First-principles data

We ran hybrid DFT (HSE06) on SrGa₂O₄ (space group P6₃22, hexagonal) and found that its calculated least direct gap is 4.44 eV.

When SrBi₄Ti₄O₁₅ (space group Cmc2₁, orthorhombic) is calculated with hybrid DFT (HSE06), the calculated least direct gap is 4.16 eV.

We ran hybrid DFT (HSE06) on Ca₂ZnP₂ (space group Cmc2₁, orthorhombic) and found that its calculated least direct gap is 2.00 eV.

We ran HSE06+D3 on WS₂ (space group R3m, rhombohedral) and found that its calculated least direct gap is 2.50 eV, its density is 8.21 g/cm³ and its energy above competing phases is -910 meV/atom. Experiment gives it a smallest direct gap of 2.06 eV (3R, 77 K, A exciton transition energy, exciton binding not added) and a density of 7.73 g/cm³ (3R).